SrLa2SnO6 (R3), R3 order with 40% unlike pairs by SevenNet-l3i5 (machine-learned potential) (remark: doubtful: a label or description may not fit the structure that was computed) → ΔE relative to the R3 ordered structure (71% unlike pairs) 13.57 meV atom⁻¹
LiBi2NbO6 (No. 146), R3 ordering, 50% unlike pairs by HSE12s (remark: doubtful: it includes the strain energy of another functional's geometry) → ΔE relative to the R3 ordered structure (71% unlike pairs) 24.45 meV atom⁻¹